Calculations on rock-salt TaC in Fm-3m (wavelength: 633, thickness: 10) with r²SCAN yield a minimum plasma energy over polarizations of 8.44 eV, a middle principal plasma frequency normalised by the highest of 1, a 633 nm reflectivity of 68 %, a localised surface plasmon Q factor (−ε1/ε2) for 633 nm light of 1.04, a CIELAB lightness of 82 and a CIE a* of -2.
With Meep, on r2SCAN, we obtain for CaHfPt2 in P4/mmm, No. 123 a wire-grid polarizer extinction ratio at 365 nm of 14.7 dB and a wire-grid polarizer transmittance at 365 nm of 66 %.
With r²SCAN, we obtain for Cr5S8 in C2/m, No. 12 a rigidity modulus of 45 GPa and a tensile modulus of 112 GPa.
Calculations on KLi2BO3 in Pnma, No. 62 with r2SCAN+rVV10, harmonic yield an ω_min over q-points that double the primitive cell (vdW-corrected r2SCAN, ω < 0 for imaginary modes) of 20.6 1/cm, a r2SCAN frequency of the highest-lying Γ phonon before the LO-TO correction of 1335 1/cm, a minimum optical phonon frequency at q = 0 (r2SCAN, imaginary given as negative) of 25 1/cm, a mean vibrational frequency from the r²SCAN functional of 473 1/cm, a phonon zero-point energy computed with the r2SCAN functional of 87.9 meV per atom and an ω_upper/ω_lower of the lowest phonon gap (r2SCAN+vdW, 1 for no gap) of 1.07.
Calculations on CdGa4As4S in R3m (temperature: 300, grain: 20) with PBEsol yield a largest eigenvalue of the κl tensor at 300 K (Peierls–Boltzmann equation, DFT-PBEsol) of 17.19 W/mK, an average lattice thermal conductivity of the isotopically pure crystal at 300 K (BTE, PBEsol) of 15.08 W/mK, a four-phonon scattering fraction for heat-carrying phonons at 300 K (BTE, PBEsol) of 15.5 %, a thermal-conductivity-weighted median phonon mean free path Λ50 at 300 K (Boltzmann transport, PBEsol) of 117.4 nm, a κL along a at 300 K (PBEsol, phonon BTE) of 17.19 W/mK and a lattice thermal conductivity along the b axis at 300 K from the Boltzmann transport equation with PBEsol of 17.19 W/mK.
With r²SCAN, we obtain for Pb2ZrS4 in Pbam, No. 55 a V/N of 25.5 Å³/atom.
With r2SCAN+rVV10, we obtain for PtCdBi in F-43m a magnetic moment of 0.00 μ_B/atom.
With AMSET (on r2SCAN's bands), we obtain for ZrSnSe4 in P-3m1, No. 164 (wavelength: 780, thickness: 2000, diameter: 20, bias: 3, gap: HSE06, bands: semilocal) a photodiode electron mobility μn of 52.5 cm2/V·s and a mobility μp of holes in the photodiode material of 60.5 cm2/V·s.
Calculations on Y4PdZn in F-43m with r2SCAN, from the Fermi surface yield an average Drude plasma frequency of 1.51 eV.
With G0W0@r2SCAN, we obtain for CrB-type VB in Cmcm, No. 63 a hot-electron lifetime at 2 eV (G0W0) of 8.3 fs, a hot-electron inelastic mean free path at 2 eV calculated with G0W0 of 2.12 nm, a hot-electron inelastic mean free path at 5 eV calculated with G0W0 of 0.5 nm, a G0W0 hole lifetime at 2 eV of 10.2 fs and a hot-hole inelastic mean free path λh at 2 eV from one-shot GW of 2.5 nm.
Calculations on Sr3TiRuO7 in I4mm, No. 107 with r2SCAN+U yield an E_f of -2.86 eV atom⁻¹.
With PET-MAD, we obtain for CaScPd2 in P4/mmm, No. 123 (temperature: 1200) a maximum minus minimum axial CTE (300–1200 K, uMLIP MD) of 3.7 ×10⁻⁶ K⁻¹.